Computed values

r2SCAN run on Au-Zn-Al compound Au₇Zn₂Al [P3m1] finished: unscreened Drude plasma frequency ħω_p = 7.54 eV, smallest principal Drude plasma energy ħω_p = 6.80 eV, LSPR quality factor −ε′/ε″ (λ = 633 nm) = 3.4, solar absorptance at zero transmittance = 15 %, daylight transmission at 10 nm thickness = 40 %, hyperbolic bandwidth = 0.00 eV
r2SCAN+rVV10 run on LiInSnCl₄ (lithium indium tin chloride) [P2₁/m] finished: volume per atom = 27.6 Å3/atom
r2SCAN run on Zr₄AuC₂S [P6̄m2] finished: real dielectric function ε1(633 nm) = -0.61, imaginary part of the dielectric function at 633 nm = 12
r2SCAN run on Zr₅C₃As₂ [R3̄m] finished: real dielectric function ε1(633 nm) = 8.8, imaginary part of the dielectric function at 633 nm = 17